Simulation summary

SiH<sub>2</sub>Br<sub>2</sub> adspecies on the Si termination of tetragonal WSi<sub>2</sub>(112) | rev-vdW-DF2 (remark: this method missed its lab check on binding energies) | harmonic Gibbs free energy of adsorption at 10 Pa and 200 °C: 0.77 eV | harmonic Gibbs free energy of adsorption at 10 Pa and 300 °C: 1.01 eV | harmonic Gibbs free energy of adsorption at 10 Pa and 400 °C: 1.25 eV
Al(CH<sub>3</sub>)ClF adsorbate on the Al/Rh-terminated RhAl(110) facet | RPBE//rev-vdW-DF2 (remark: the same calculation in rev-vdW-DF2 missed its lab check on binding energies; some starts fell apart, so it may be short-lived) | harmonic Gibbs free energy of adsorption at 10 Pa and 200 °C: 0.37 eV | harmonic Gibbs free energy of adsorption at 10 Pa and 300 °C: 0.64 eV | harmonic Gibbs free energy of adsorption at 10 Pa and 400 °C: 0.91 eV
SiH2Cl2 adsorbed on Si/Ti-terminated C54-TiSi2(131) (axes a < b < c) | rev-vdW-DF2 (remark: this method missed its lab check on binding energies; some starts fell apart, so it may be short-lived) | harmonic Gibbs free energy of adsorption at 10 Pa and 200 °C: -0.45 eV | harmonic Gibbs free energy of adsorption at 10 Pa and 300 °C: -0.20 eV | harmonic Gibbs free energy of adsorption at 10 Pa and 400 °C: 0.05 eV
adsorbed SiH<sub>4</sub> on Ru(10-11) | rev-vdW-DF2 (remark: this method missed its lab check on binding energies; some starts fell apart, so it may be short-lived) | harmonic Gibbs free energy of adsorption at 10 Pa and 200 °C: -1.25 eV | harmonic Gibbs free energy of adsorption at 10 Pa and 300 °C: -1.04 eV | harmonic Gibbs free energy of adsorption at 10 Pa and 400 °C: -0.83 eV
SiHF3 adsorbed on Ni/Si-terminated NiSi(111) | rev-vdW-DF2 (remark: this method missed its lab check on binding energies) | harmonic Gibbs free energy of adsorption at 10 Pa and 200 °C: 0.86 eV | harmonic Gibbs free energy of adsorption at 10 Pa and 300 °C: 1.07 eV | harmonic Gibbs free energy of adsorption at 10 Pa and 400 °C: 1.28 eV
cyclo-CH<sub>2</sub>CH<sub>2</sub>CH<sub>2</sub>CH<sub>2</sub>CH<sub>2</sub>CH<sub>2</sub>CH<sub>2</sub>CH<sub>2</sub> adsorption structure on Ir(211) | r2SCAN+rVV10//rev-vdW-DF2 (remark: the same calculation in rev-vdW-DF2 missed its lab check on binding energies) | harmonic Gibbs free energy of adsorption at 10 Pa and 200 °C: -0.07 eV | harmonic Gibbs free energy of adsorption at 10 Pa and 300 °C: 0.19 eV | harmonic Gibbs free energy of adsorption at 10 Pa and 400 °C: 0.45 eV
CH3CH(CH3)NCCH2 adsorbed on Si-terminated CoSi2(111) | rev-vdW-DF2 (remark: this method missed its lab check on binding energies) | harmonic Gibbs free energy of adsorption at 10 Pa and 200 °C: -0.92 eV | harmonic Gibbs free energy of adsorption at 10 Pa and 300 °C: -0.62 eV | harmonic Gibbs free energy of adsorption at 10 Pa and 400 °C: -0.31 eV
CH3CHNCH3 adsorbed on Cu(111) | rev-vdW-DF2 (remark: this method missed its lab check on binding energies) | harmonic Gibbs free energy of adsorption at 10 Pa and 200 °C: 0.50 eV | harmonic Gibbs free energy of adsorption at 10 Pa and 300 °C: 0.74 eV | harmonic Gibbs free energy of adsorption at 10 Pa and 400 °C: 0.98 eV
adsorbed CH<sub>3</sub>CH<sub>2</sub>OH on Mo(110) | optB88-vdW//rev-vdW-DF2 (remark: the same calculation in rev-vdW-DF2 missed its lab check on binding energies) | harmonic Gibbs free energy of adsorption at 10 Pa and 200 °C: 0.28 eV | harmonic Gibbs free energy of adsorption at 10 Pa and 300 °C: 0.53 eV | harmonic Gibbs free energy of adsorption at 10 Pa and 400 °C: 0.77 eV
TaBr<sub>4</sub>/Al<sub>3</sub>Ta(110) (Al-terminated) | r2SCAN+rVV10//rev-vdW-DF2 (remark: the same calculation in rev-vdW-DF2 missed its lab check on binding energies) | harmonic Gibbs free energy of adsorption at 10 Pa and 200 °C: -1.90 eV | harmonic Gibbs free energy of adsorption at 10 Pa and 300 °C: -1.61 eV | harmonic Gibbs free energy of adsorption at 10 Pa and 400 °C: -1.32 eV
adsorbed SiF(CH<sub>3</sub>)<sub>3</sub> on Pt(111) | r2SCAN+rVV10//rev-vdW-DF2 (remark: the same calculation in rev-vdW-DF2 missed its lab check on binding energies) | harmonic Gibbs free energy of adsorption at 10 Pa and 200 °C: 0.49 eV | harmonic Gibbs free energy of adsorption at 10 Pa and 300 °C: 0.71 eV | harmonic Gibbs free energy of adsorption at 10 Pa and 400 °C: 0.93 eV
CH<sub>2</sub>CNH on the Si-terminated IrSi(011) surface (axes b < a < c) | RPBE//rev-vdW-DF2 (remark: the same calculation in rev-vdW-DF2 missed its lab check on binding energies) | harmonic Gibbs free energy of adsorption at 10 Pa and 200 °C: -0.16 eV | harmonic Gibbs free energy of adsorption at 10 Pa and 300 °C: 0.14 eV | harmonic Gibbs free energy of adsorption at 10 Pa and 400 °C: 0.43 eV
SiH<sub>3</sub>F* on tetragonal MoSi<sub>2</sub>(110) (Mo/Si termination) | optB88-vdW//rev-vdW-DF2 (remark: the same calculation in rev-vdW-DF2 missed its lab check on binding energies) | harmonic Gibbs free energy of adsorption at 10 Pa and 200 °C: -0.07 eV | harmonic Gibbs free energy of adsorption at 10 Pa and 300 °C: 0.18 eV | harmonic Gibbs free energy of adsorption at 10 Pa and 400 °C: 0.42 eV
Al(CH3)BrCl adsorbed on Al/Sc-terminated Al3Sc(111) | RPBE//rev-vdW-DF2 (remark: the same calculation in rev-vdW-DF2 missed its lab check on binding energies; some starts fell apart, so it may be short-lived) | harmonic Gibbs free energy of adsorption at 10 Pa and 200 °C: 0.41 eV | harmonic Gibbs free energy of adsorption at 10 Pa and 300 °C: 0.68 eV | harmonic Gibbs free energy of adsorption at 10 Pa and 400 °C: 0.93 eV
O2 adsorbed on Hf/N-terminated HfN(100) | r2SCAN+rVV10//rev-vdW-DF2 (remark: the same calculation in rev-vdW-DF2 missed its lab check on binding energies; the program warned about an electronic state) | harmonic Gibbs free energy of adsorption at 10 Pa and 200 °C: -3.25 eV | harmonic Gibbs free energy of adsorption at 10 Pa and 300 °C: -3.00 eV | harmonic Gibbs free energy of adsorption at 10 Pa and 400 °C: -2.75 eV
CH3Br adsorbed on N/Ti-terminated TiN(100) | optB88-vdW//rev-vdW-DF2 (remark: the same calculation in rev-vdW-DF2 missed its lab check on binding energies) | harmonic Gibbs free energy of adsorption at 10 Pa and 200 °C: 0.53 eV | harmonic Gibbs free energy of adsorption at 10 Pa and 300 °C: 0.75 eV | harmonic Gibbs free energy of adsorption at 10 Pa and 400 °C: 0.96 eV